{"compound": "bare (110)-oriented molybdenum surface", "system": "Cl atom (bonded to W, and to 2 Mo of the surface) of intact adsorbed WOCl4, adsorbate coverage of 0.89 per nm²", "method": "r²SCAN+rVV10", "remark": "partly dissociated, with a bond stretched by over 18%; at best metastable, as a reacted form is lower", "r(Cl-W) [Å]": 2.54, "shortest Cl–Mo_surf bond distance [Å]": 2.56, "longest Cl–Mo bond length to the surface [Å]": 2.66, "height above the topmost non-hydrogen atom of the adsorbate-free surface [Å]": 2.3}